{"formula": "Zn₂SiO₄", "sg": "No. 61", "xc": "r2SCAN + spin-orbit coupling", "valence-band spin splitting [meV]": 0.00, "α (VB spin splitting) [eV Å]": 0.00, "conduction-band spin splitting [meV]": 0.00, "SOC-induced spin-splitting parameter α (conduction band) [eV Å]": 0.00}
{"formula": "Sr₂Pd₃InAs₄", "sg": "No. 115", "xc": "DFT (r2SCAN)", "ε2 at 3 eV excluding the intraband (Drude) term": 8.9, "ε2 at 5 eV excluding the intraband (Drude) term": 7.8}
{"formula": "TlSc(SeO₄)₂", "sg": "No. 12", "xc": "hybrid DFT (HSE06)", "calculated electronic band gap [eV]": 5.10}
{"formula": "Mn₂Pt₅Zn", "sg": "No. 55", "xc": "DFT (r2SCAN)", "mean Bader effective charge QB of Mn [e]": 1.08, "mean Bader effective charge QB of Pt [e]": -0.55, "mean Bader effective charge QB of Zn [e]": 0.60}
{"formula": "Rb2Pb2Te2Se", "sg": "C2/m", "xc": "r2SCAN shifted to the HSE06 gap + spin-orbit coupling", "refractive index approximately perpendicular to (001) at a wavelength of 589 nm": 2.49, "refractive index for 589 nm light polarised parallel to the b-axis": 2.90, "refractive index for 589 nm light polarised at an angle of 8° to the a-axis": 2.97}
{"formula": "Nb₂Fe₃Ga", "sg": "No. 194", "xc": "DFT (r2SCAN)", "mean Nb Bader volume [Å3]": 15.1, "mean Fe Bader volume [Å3]": 13.0, "mean Ga Bader volume [Å3]": 14.2}
{"formula": "BaRh₂GeP", "sg": "No. 107", "xc": "DFT (r2SCAN)", "C11 [GPa]": 173, "C12 [GPa]": 69.2, "C13 [GPa]": 52.1, "C33 [GPa]": 101, "C44 [GPa]": 35.5, "C66 [GPa]": 88.9}
{"formula": "La12Ga9Ge11", "sg": "Amm2", "xc": "DFT (r2SCAN)", "occupation n_4p per Ga atom": 1.9, "DOS-weighted average of E − EF over occupied Ga 4p states [eV]": -2.64, "occupation n_4s per Ge atom": 1.3, "DOS-weighted average of E − EF over occupied Ge 4s states [eV]": -8.18, "occupation n_4p per Ge atom": 2.7, "DOS-weighted average of E − EF over occupied Ge 4p states [eV]": -2.54}
{"formula": "C₁₉H₁₁Cl₂N₃O₂S", "sg": "No. 2", "xc": "r2SCAN+rVV10", "sulfur electric field gradient (Vzz) [×10²¹ V/m²]": -18.5, "EFG asymmetry parameter η at the S site": 0.93, "absolute value of eQV_zz/h at the sulfur nucleus [MHz]": 31.0, "highest nuclear quadrupole resonance frequency of sulfur [MHz]": 17.6}
{"formula": "Ra2CoNbO6", "sg": "I4/mmm", "xc": "r2SCAN+U", "⟨μ_spin(Co)⟩ including induced moments [μB]": 4}
{"formula": "Sb₃SeBr₇", "sg": "No. 156", "xc": "r2SCAN + spin-orbit coupling", "valence-band spin splitting [meV]": 41, "conduction-band spin splitting [meV]": 10, "SOC-induced spin-splitting parameter α (conduction band) [eV Å]": 0.27}
{"formula": "CdSe", "sg": "P63mc", "xc": "r2SCAN+rVV10", "C11 [GPa]": 74.4, "C12 [GPa]": 47.3, "C13 [GPa]": 39.9, "C33 [GPa]": 83.0, "C44 [GPa]": 12.3}
{"formula": "MoRhIr₆", "sg": "No. 187", "xc": "DFT (r2SCAN)", "density of states at the Fermi level [per eV per atom]": 0.98}
{"formula": "SrCoGe₂O₆", "sg": "No. 15", "xc": "r2SCAN+U", "heat of formation [eV atom⁻¹]": -2.15}
{"formula": "Cs3CeF7", "sg": "Cm", "xc": "DFT (r2SCAN)", "mean Bader effective charge QB of Cs [e]": 0.93, "mean Bader effective charge QB of Ce [e]": 2.63, "mean Bader effective charge QB of F [e]": -0.77}
{"formula": "NbCuGe", "sg": "No. 139", "xc": "DFT (r2SCAN)", "avg. Im ε_inter for λ from 800 to 2500 nm": 38}
{"formula": "Ba₂PrRuO₆", "sg": "No. 12", "xc": "DFT (r2SCAN)", "θCW without 4f moments [K]": -206}
{"formula": "Ca₃ZrNb₂N₆", "sg": "No. 12", "xc": "DFT (r2SCAN)", "C46 [GPa]": 13.5}
{"formula": "CdZrF₆", "sg": "No. 225", "xc": "DFT (r2SCAN)", "bulk modulus B [GPa]": 75}
{"formula": "C₇H₆K₃N₃O₄PbS₃", "sg": "No. 11", "xc": "r2SCAN+rVV10", "lead electric field gradient (Vzz) [×10²¹ V/m²]": -16.5, "EFG asymmetry parameter η at the Pb site": 0.60}
{"formula": "Cs2ScTe3O12", "sg": "R-3m", "xc": "DFT (r2SCAN)", "ħω_p [eV]": 1.03, "root-mean-square Fermi velocity [×10⁵ m/s]": 1.39, "ρλ [×10⁻¹⁶ Ω m²]": 66.8, "smallest intraband plasma frequency [eV]": 0.73, "max. plasma freq. [eV]": 1.45, "product of bulk resistivity and mean free path (ρ0λ) along the optimal axis [×10⁻¹⁶ Ω m²]": 36.4}
{"formula": "Ba₄SbAsO", "sg": "No. 107", "xc": "r2SCAN+rVV10", "electron DOS mass mde [m_e]": 0.32, "300 K effective density of conduction-band states NC [cm⁻³]": 4.6e+18, "energy separation between the two lowest conduction bands [eV]": 0.38, "mh* [m_e]": 0.39, "DOS effective mass m*_DOS (holes) [m_e]": 0.86, "VB effective density of states at 300 K [cm⁻³]": 2e+19}
{"formula": "Ca4RuAg", "sg": "C2/c", "xc": "DFT (r2SCAN)", "ε2 at 3 eV excluding the intraband (Drude) term": 5.4, "ε2 at 5 eV excluding the intraband (Drude) term": 2.6}
{"formula": "PdSe₂", "sg": "No. 15", "xc": "r2SCAN shifted to the HSE06 gap", "long-wavelength limit of the optical refractive index n∞": 4.64, "high-frequency dielectric constant ε∞": 21.5, "589 nm refractive index": 5.19, "zero-frequency electronic birefringence Δn(0)": 0.590, "birefringence at a wavelength of 589 nm": 1.475, "photon energy hν at the 1 per micron onset of direct absorption [eV]": 0.76}
{"formula": "Tl₃TmY₂S₆", "sg": "No. 12", "xc": "r2SCAN+rVV10 shifted to the HSE06 gap", "long-wavelength limit of the optical refractive index n∞": 2.58, "high-frequency dielectric constant ε∞": 6.66, "589 nm refractive index": 2.76, "zero-frequency electronic birefringence Δn(0)": 0.091, "birefringence at a wavelength of 589 nm": 0.114, "photon energy hν at the 1 per micron onset of direct absorption [eV]": 3.29}
{"formula": "C15H10N2OS", "sg": "P-1", "xc": "r2SCAN+rVV10 shifted to the HSE06 gap", "refractive index at 589 nm in a direction 36° from the b axis": 1.72, "refractive index (589 nm, 41° from c)": 1.95, "refractive index for 589 nm light polarised at an angle of 41° to the a-axis": 2.30}
{"formula": "Ba₂SrB₂S₆", "sg": "No. 12", "xc": "r2SCAN+rVV10", "absolute value of eQV_zz/h at the strontium nucleus [MHz]": 40.5, "highest nuclear quadrupole resonance frequency of strontium [MHz]": 6.62, "boron electric field gradient (Vzz) [×10²¹ V/m²]": 2.49, "EFG asymmetry parameter η at the B site": 0.04, "absolute value of eQV_zz/h at the boron nucleus [MHz]": 2.44, "highest nuclear quadrupole resonance frequency of boron [MHz]": 1.22}
{"formula": "Ca₂Mg₃Au₂Ga", "sg": "No. 8", "xc": "DFT (r2SCAN)", "density of states at the Fermi level [per eV per atom]": 0.47}
{"formula": "La₄Sb₂N₂S", "sg": "No. 12", "xc": "r2SCAN+rVV10", "PDOS(EF) of lanthanum 5d orbitals per eV per atom of La": 0.068, "PDOS(EF) of lanthanum 4f orbitals per eV per atom of La": 0.017, "PDOS(EF) of antimony 5s orbitals per eV per atom of Sb": 0.007, "PDOS(EF) of antimony 5p orbitals per eV per atom of Sb": 0.23, "PDOS(EF) of nitrogen 2p orbitals per eV per atom of N": 0.028, "PDOS(EF) of sulfur 3p orbitals per eV per atom of S": 0.004}
{"formula": "Ti3NbIr2", "sg": "Cmmm", "xc": "DFT (r2SCAN)", "density of states at the Fermi level [per eV per atom]": 0.46}
{"formula": "Sr₅Al₅Bi", "sg": "No. 187", "xc": "DFT (r2SCAN)", "ratio of absorption cross-section to particle volume for a small sphere suspended in water at wavelengths of 400 to 700 nm [μm²/μm³]": 16, "ratio of absorption cross-section to particle volume for a small sphere suspended in water at wavelengths of 700 to 1350 nm [μm²/μm³]": 4.0}
{"formula": "Sc₃Pd₄In₄", "sg": "No. 71", "xc": "DFT (r2SCAN)", "PDOS(EF) of scandium 3d orbitals per eV per atom of Sc": 0.67, "PDOS(EF) of palladium 4d orbitals per eV per atom of Pd": 0.13, "PDOS(EF) of indium 5s orbitals per eV per atom of In": 0.044, "PDOS(EF) of indium 5p orbitals per eV per atom of In": 0.34}